Calculated properties

| formula | symmetry | case | theory | remark | result |
|---|---|---|---|---|---|
| amorphous SiOCN containing 11 atomic percent hydrogen (modeled as Si40O40N18C10H14) | - | reaction Si-C + CH3OH → Si-OCH3 + H-C of one molecule with one Si-C bond, for one 1.98 Å Si–C bond giving a low transition state and a low product, where the attacked Si has 2 O, 1 N and 1 C nearest neighbours and the leaving C has 2 H and 2 Si at 97°, 109° and 140° to the bond | r2SCAN on r2SCAN+rVV10 geometries | barely checked against measurements; the glass is a bond-switching model; probably about 0.2 eV too low, to judge by coupled cluster on molecules | E(TS) − E(free molecule) − E(empty glass) 0.78 eV; energy barrier relative to the most stable pre-reaction complex at the bond 0.10 eV |
| gaseous Ga(acac) | - | name: (acetylacetonato)gallium | binary-encounter-Bethe (BEB) theory on G0W0 levels//ωB97X-D3(BJ) | not checked against measurements | electron energy at the peak of the ionisation cross section 79 eV |
| MgZnSe2 | P-4m2 | As on Zn's site, an ordered alloy, in the growth that favours it most, with chemical potentials relative to the elements of 0 eV for As and -1.43 eV for Zn | r2SCAN+rVV10 with HSE06 band edges | not checked against measurements | formation energy in the +2 charge state with the Fermi level at the valence band maximum -0.30 eV; formation energy in the +1 charge state with the Fermi level at the valence band maximum -0.09 eV; formation energy in the 0 charge state with the Fermi level at the valence band maximum 1.75 eV; formation energy in the -1 charge state with the Fermi level at the valence band maximum 4.13 eV; formation energy in the -2 charge state with the Fermi level at the valence band maximum 7.28 eV; formation energy for EF in the middle of the band gap 1.39 eV |
| Si(110), with one H on each top Si atom | - | ordered monolayer of the alkyne C6H10 (Si-H* + R-C≡CH → Si-CH=CHR*, R = butyl) | BEEF-vdW on rev-vdW-DF2 geometries | not checked against measurements; a small difference, which magnifies errors | reaction energy ΔEr per molecule inserted into the monolayer (from 3.19 to 4.79 molecules/nm², negative if downhill) -2.0 eV |
| cubic GaSb | No. 216 | gallium recoil atom, struck atom coordinated to 4 Sb, 144 atoms per cell, 0 K, momentum transfer along [0.27 -0.77 1], 48° off the direction to a bonded atom, Ga lying 4.2 Å downrange at a lateral offset of 1.1 Å | r2SCAN molecular dynamics | not checked against measurements | stored defect energy after relaxation (7.57 eV PKA) 4.08 eV; stored defect energy after relaxation (8.29 eV PKA) 4.08 eV |
| pristine Ru(0001) slab | - | band of the C-C stretch of CH bonded to two C and Ru (mixed with the bend of CH bonded to two C and two Ru; the 4th highest in wavenumber of 4 such; one mode per cell) at the reacting site after the step RuCp2 → C10H9Ru* + H* (RuCp2 dissociates at a C-H bond of a ring), 1.0 nm² supercell | rev-vdW-DF2 | the product may have lower forms | mean bond length ⟨r⟩ of the stretching bonds 1.433 Å |
| low-cristobalite SiO2(101) carrying 4.9 single (Q³) SiOH groups per 100 Å² | - | reaction O-SiH2(SiH3)* + H2O → O-SiH2(OH)* + SiH4 (co-reactant's ligand exchange; following O-H* + Si3H8 → O-SiH2(SiH3)* + SiH4; the grafted Si is bonded to one O of the surface), 1.63 nm² surface cell | r2SCAN+rVV10 | this method missed its lab check on barriers | activation energy from the adsorbed state 1.50 eV; transition state energy ETS referenced to the non-interacting reactants 0.77 eV; reverse activation energy relative to the adsorbed products 2.46 eV |
| thermal ALD of Cu on Cu(111) from Cu(acac)2, then NH3 | - | doses: 10 Pa for 2 s then 100 Pa for 10 s, with 5 s purges, acac: acetylacetonate | a mean-field microkinetic model on rev-vdW-DF2 (worse than guessing on published processes) | this model missed its lab check; the precursor already loosens a ligand as it lands; the model has no sink for the precursor's carbon, so any that stays limits growth; self-limited growth, with solid C favoured | net per-cycle Cu growth at 400 °C 4.3 atoms/nm² |
| amorphous TiB2 with one Ti atom replaced by Ge | - | site average | r²SCAN | not checked against measurements; a learned potential made the glass; some hops differ from the host atom's; sites were chosen for an easy hop of the host's atom | vacancy binding energy, Eb, with a neighbouring Ti vacancy (positive if attractive) 0.21 eV |
| atomic C adsorbed on Ru/Si-terminated CsCl-type RuSi(110) precovered with 12.3 Si per nm² | - | 0.97 nm² cell | r2SCAN+rVV10//rev-vdW-DF2 | the same calculation in rev-vdW-DF2 missed its lab check on clean surfaces | formation energy with CH4(g) and H2(g) as reference states 2.05 eV; ΔΔE_ads vs. clean surface (positive = weaker binding) -0.25 eV |
| reaction AlH3(N(CH3)3)* → AlH2(N(CH3)3)* + H* on Ir(111) precovered with 3.1 acac per nm² | - | 1.61 nm² cell, acac: acetylacetonate | r2SCAN+rVV10//rev-vdW-DF2 | the same calculation in rev-vdW-DF2 missed its lab check on clean surfaces' barriers; the layer has a lower arrangement that the search missed; the layer rearranges into a higher form than its reference, and a lower one may exist; the search may have missed a lower arrangement of the layer; the clean surface's cell may differ in width | transition-state energy relative to that on the clean surface, both referenced to the gas phase 1.33 eV |
| amorphous InGaZnO_x (In/Ga/Zn molar ratio 1/4/1) | - | O atom (bonded to 1 In and 2 Ga; 2.95 Å from the defect) at an O vacancy holding one H (charge -1; as H on metal; the missing O was bonded to 1 In, 1 Ga and 1 Zn; nearest metals Ga at 1.5 Å, In at 1.8 Å, Zn at 2.3 Å, In at 3.4 Å and Ga at 3.6 Å) | r²SCAN | such values missed their lab check; a learned potential made the glass; metals trap two of the electrons, and in HSE06 such forms are almost never as stable as charge +1 | C_Q (e²qQ/h) of ¹⁷O 4.85 MHz; quadrupole asymmetry parameter η 0.20 |
| monoclinic HfO2 | - | Rh interstitial, ground-state structure at each charge state q | HSE | not checked against measurements | (+/−) level relative to the valence band maximum 4.27 eV; pressure coefficient of the energy separation from the VBM up to the (+1/-1) level -2 meV/GPa; d(EC − ET)/dp, +1/-1 level 3 meV/GPa |
| hydrolytic cleavage of the tantalum–oxygen bond of the Ta2O5 model compound TaO(OH)2-OTaO(OH)2 facilitated by aqueous NH3 | - | 3 additional explicit water molecules, 1 M etchant, hydrolysis | ωB97M-V/SMD//B3LYP-D4 | this method missed its lab check; no saddle was found, so a constrained structure stands in for it; includes the metal's uptake of water; the metal may hold too few waters; forms with a further bridge, which can be much lower, were left out | relative Gibbs free energy of the Ta–O cleavage TS at 25 °C (separated reactants = 0) -54.8 kJ/mol |
| Si–Si bond scission by OH⁻ in water for the silicon model cluster SiH2(SiH3)–SiH3 | - | associative attack at 1 molar etchant, with 4 more water molecules included explicitly | ωB97M-V/C-PCM//B3LYP-D4 | this method missed its lab check | G(product complex) − G(separated reactants) at 25 °C -69.0 kJ/mol |
| [Sc(SO4)(OH)(H2O)5] in water | - | pentagonal bipyramidal, singlet, ligand bound by 1 sulfuryl O; ligand, in any protonation state: sulfate | B3LYP-D4/C-PCM with no outer waters | - | length of the O–H bond to the most positive H atom 0.971 Å; zero-point energy correction 401.3 kJ/mol; coordination number of scandium 7 |